Crystal; Symmetry; Case; Theory; Remark; Result
V₆PtMg; Pm3̄, No. 200; -; DFT-PBEsol; doubtful; ρ(300 K) 146.2 μΩ·cm
HfAuAl; P6₃/mmc, No. 194; -; PET-MAD-S 1.6 (machine-learned potential); -; Debye temperature from elastic wave velocities 295.1 K
Zr₂GaSb₃; P4̄m2, No. 115; shear strain of +3.6% between the [100] and [001] directions; TPSS; -; DOS near EF (about ±0.2 eV) 0.378 states/eV per atom
cubic CsO₄Cl; F4̄3m, No. 216; -; DFT-HSE06; without LO-TO splitting; highest Γ-point phonon frequency 1111 cm⁻¹
Mo₂Ru₄AgAl; R3̄m, No. 166; -; PET-OMat-S (machine-learned potential); -; minimum optical phonon frequency ω_min at the Γ point (imaginary modes negative) 112.7 cm⁻¹
CsRb₂InBr₃Cl; Pm, No. 6; ε_biax = +1.6% in the (001) plane; DFT-PBEsol; -; "⟨ε∞⟩ 3.072; mean long-wavelength refractive index 1.753"
L12-ordered Au₃Cu; -; ε_biax = +2% in the (110) plane; WC; doubtful: the k-mesh, or the interpolation on it, may be too coarse; "DOS near EF (about ±0.2 eV) 0.332 states/eV per atom; average band velocity magnitude at EF 8.352 10⁵ m/s"
ScZr4In; Cmmm; -; optPBE-vdW; -; ΔEf -0.15 eV/atom
YPdP; P6₃/mmc, No. 194; -; DFT-r2SCAN; without LO-TO splitting; highest Γ-point phonon frequency 312 cm⁻¹
MgAg₂SnS₄; I4̄2m, No. 121; -; DFT-r2SCAN; -; hole effective mass (harmonic mean over directions) 0.472 mₑ
Ti₂Ge; I4/mmm, No. 139; -; DFT-HSE06; -; computed energy gap 0.00 eV
ZrTeS4; P2/m; -; r2SCAN+D3(BJ); doubtful; effective mass of electrons 0.51 mₑ